First-principles data

orthorhombic SnCoMn2 (Imm2, #44) (T = 600 K) was studied in DFT (r2SCAN), where its median mean free path of heat-carrying phonons equals 4.9 nm, its median speed of heat-carrying phonons equals 2.8 km/s and its median lifetime of heat-carrying phonons equals 1.6 ps.

Within r2SCAN+U, monoclinic bismuth ferrite (BiFeO3) (C2/c, #15) is found to have a vibrational Helmholtz energy A_vib at 50 K of 55 meV atom⁻¹, a vibrational Helmholtz energy A_vib at 100 K of 52 meV atom⁻¹, a vibrational Helmholtz energy A_vib at 200 K of 40 meV atom⁻¹, a vibrational Helmholtz energy A_vib at 298 K of 19 meV atom⁻¹, a vibrational Helmholtz energy A_vib at 600 K of -82 meV atom⁻¹ and a vibrational Helmholtz energy A_vib at 1000 K of -273 meV atom⁻¹.

Within DFT (r2SCAN), monoclinic Mg4SiS6 (Cc, #9) (remark: signs depend on the cell's orientation) is found to have a linear electro-optic coefficient r51 of -0.20 pm/V, a linear electro-optic coefficient r42 of 0.12 pm/V, a linear electro-optic coefficient r11 of -0.05 pm/V and a linear electro-optic coefficient r62 of -0.02 pm/V.

Within DFT (r2SCAN), trigonal zinc sulfide (ZnS) (P3m1, #156) is found to have a position of the strongest Raman peak of 272 cm^-1, a percentage contribution of the strongest mode to the total integrated Raman intensity of 20, a Raman efficiency of the strongest peak of 7.8 ×10⁻⁹ per cm per sr, a Raman efficiency summed over all modes of 39 ×10⁻⁹ per cm per sr and an average electronic permittivity εel of 5.41. As measured, ZnS (phase not stated) has an electronic permittivity of 5.